Simulation summary

corundum (aluminum oxide), Fe dopant on an Al site (Fe_{Al}), charge -2, spin 3/2, about C3 symmetry, nucleus: O with 4 Al at 1.85 to 1.97 Å, 3.23 Å from the atom with the most spin, mean of 3 alike by r2SCAN on HSE06 geometries (remark: in a test radical the isotropic part was over 25% off the all-electron value) => a_iso(¹⁷O) -0.36 MHz, anisotropic part b of the ¹⁷O hyperfine interaction (A∥ = a_iso + 2b) -0.40 MHz
amorphous In-Ga-Zn oxide (In:Ga:Zn = 3:1:2), Zn atom (bonded to 4 O; 3.63 Å from the defect) at an O vacancy (charge 0; the missing O was bonded to 1 In, 1 Ga and 2 Zn; nearest metals Ga at 1.8 Å, Zn at 1.9 Å, Zn at 2.4 Å, In at 2.5 Å and In at 3.4 Å) by HSE06 on r2SCAN geometries (remark: such values missed their lab check; a learned potential made the glass) => electric quadrupole interaction constant C_Q(⁶⁷Zn) -4.9 MHz
gas-phase dissociative ionization e⁻ + InH3(NCMe) → InH3 + MeCN⁺ + 2 e⁻, NCMe: acetonitrile by PBE0-D3(BJ)//ωB97X-D3(BJ) (remark: not checked against measurements) => minimum energy thermochemically required for the reaction at 0 K 12.32 eV
Cu2O(100) with 5.6 bridging OH per nm² (a model of copper's native oxide), reaction O-H* + Zr(NMe2)4 → O-Zr(NMe2)3* + HNMe2 (Zr(NMe2)4 = tetrakis(dimethylamido)zirconium), 1.43 nm² cell, gas at 10 Pa by transition-state theory on optB88-vdW//r2SCAN+rVV10 (remark: r2SCAN+rVV10 missed its lab check on sticking probabilities; a higher saddle may lie on the way; an upper limit; no saddle was found) => log10 of the reaction probability at 250 °C 0.0
InGaZnO4 [P2/m], Sb on Ga's site, Ga and Zn ordered in rows, charge +1, spin 1/2, about Cs symmetry, nucleus: Ga with 5 O at 1.85 to 2.24 Å, 3.43 Å from the atom with the most spin, mean of 2 alike by DFT-HSE06 (remark: this charge is never the stable one) => spin density integrated over the atom's Voronoi cell 0.014 electrons, Ns↑ − Ns↓ in the atom's PAW sphere 0.007 electrons, net p-electron spin within the atom's projector augmented-wave sphere 0.007 electrons, integrated d spin density inside the atomic PAW sphere 0.002 electrons
vacuum-separated HfO2 (-111) slab containing 6 cation layers and constructed from the monoclinic structure (space group P21/c), bare, doped with 1 Y for Hf and 1 interstitial H per 44 Å² cell, dopants in the second cation layer by r2SCAN+rVV10 (remark: not checked against measurements) => ⟨ECoN⟩ of Y 6.8, avg. bond length (Y) 2.247 Å, average Bader effective charge of Y 2.24 e, closest Y···H contact distance 2.69 Å, average change in bond vectors far from the dopants 0.01 Å
bare TiN(100), HfCl4 adsorbed on a full inhibitor layer of butanal (bound by butanal → C4H7O* + ½ H2; 5.6 per nm²), less one molecule per cell,, 1.78 nm² cell by r2SCAN+rVV10 (remark: not checked against measurements; it binds more strongly between the inhibitors) => adsorption energy of the intact molecule, negative when bound -0.44 eV
amorphous phase of In-Ga-Zn-O with 4:2:3 cation stoichiometry, In atom (bonded to 6 O; 2.98 Å from the defect) at interstitial H (charge -1; as H on metal; nearest metals Zn at 1.6 Å, In at 2.1 Å, In at 2.9 Å, In at 3.0 Å and In at 3.1 Å) by DFT-r2SCAN (remark: not checked against measurements; a learned potential made the glass; usually not the lowest form at this charge; without the cell's charged background, about 0.2 eV higher per unit of positive charge; with the core hole its sign may differ) => In 1s binding energy shift in the initial-state approximation, relative to the In mean in the pristine film 0.12 eV, initial-state contribution to the In 1s binding energy shift, referenced to the same atom with no defect present 0.08 eV
pristine Ir(111), N atom (bonded to 2 H and C, and to Ir of the surface) of intact adsorbed aniline, surface concentration Γ = 0.98 nm⁻² by RPBE ΔSCF on r2SCAN+rVV10 geometries (remark: its lab check passed, but had no case like this) => EB(N 1s) (EF = 0, calibrated to one experimental line) 400.32 eV
the reaction NH3* → NH2* + H* on Ru(0001) precovered with 1.9 (Cp) per nm², 1.59 nm² cell by rev-vdW-DF2 (remark: this method missed its lab check on clean surfaces' barriers) => energy barrier for the surface reaction from the adsorbed initial state 1.08 eV, transition-state energy relative to the separately adsorbed products 1.48 eV
amorphous SiO2 with 4.1 OH per nm², reaction O-H* + WF6 → O-WF5* + HF (first ligand exchange), 1.45 nm² cell by transition-state theory on HSE06-D3(BJ)//r2SCAN+rVV10 (remark: r2SCAN+rVV10 missed its lab check on barriers; one patch of a glass that a learned potential made; the products lie above the transition state) => log10(r/s⁻¹) per free site from the gas at 1 Torr and 100 °C -0.4, log10(r/s⁻¹) per free site from the gas at 1 Torr and 200 °C -0.1, log10(r/s⁻¹) per free site from the gas at 1 Torr and 300 °C 0.1, log10(r/s⁻¹) per free site from the gas at 1 Torr and 400 °C 0.3, log10(k/s⁻¹) from the adsorbed state at 100 °C 2.2, log10(k/s⁻¹) from the adsorbed state at 200 °C 4.2
single HfS2 sheet on a polar monolayer Ga2S3 substrate of the α-In2Se3 structure type, 1x1 on 1x1, misfit strain in the polar layer, its P away from HfS2, 6-coordinate side at the interface by optB86b-vdW (remark: not checked against measurements) => valence-band maximum (VBM) vs. vacuum above the slab -6.488 eV, CBM energy referenced to the top-surface vacuum level -5.359 eV